free-standing ZrO2 slab (parent phase: polar orthorhombic Pca21, orientation: (111), cation layers: 5), polar along c, 1 N_O (positive face) and 1 F_O (negative face) per 46 Å² surface cell | r2SCAN+rVV10 (remark: not checked against measurements) | ⟨M–O⟩ bond length of 4-coordinated O at the negative polar (P⁻) termination: 2.19 Å | Bader charge averaged over O atoms bound to 4 cations on the face with negative polarization charge: -1.34 e
free-standing HfO2 slab (parent phase: polar orthorhombic Pca21, orientation: (111), cation layers: 4), polar along c, F⁻ addition (positive face) paired with O-to-F exchange (negative face), 1 of each per cell, in-plane area 45 Å² | r2SCAN+rVV10 (remark: not checked against measurements) | ⟨M–O⟩ bond length of 4-coordinated O at the negative polar (P⁻) termination: 2.17 Å | Bader charge averaged over O atoms bound to 4 cations on the face with negative polarization charge: -1.33 e
substrate-free Hf0.5Zr0.5O2 film 4 cation layers thick, cut parallel to the (001) plane of the tetragonal P42/nmc crystal, indices based on a 3.6 × 3.6 × 5.2 Å unit cell, layered Hf/Zr ordering, 2 adsorbed H2O per face, 26 Å² surface cell | r2SCAN+rVV10 (remark: not checked against measurements; it may have no barrier to the lower form; sensitive to the arrangement of H; only metastable) | average metal–oxygen bond distance for O bonded to 4 cations on the side with the higher vacuum level: 2.21 Å | mean Bader charge on O atoms coordinated to 4 cations on the higher-vacuum-level face: -1.33 e | average bond length of OH bonded to 2 cations on the surface with the higher vacuum level: 2.20 Å | mean net charge per OH from Bader analysis (bound to 2 cations, higher-vacuum-level face): -0.68 e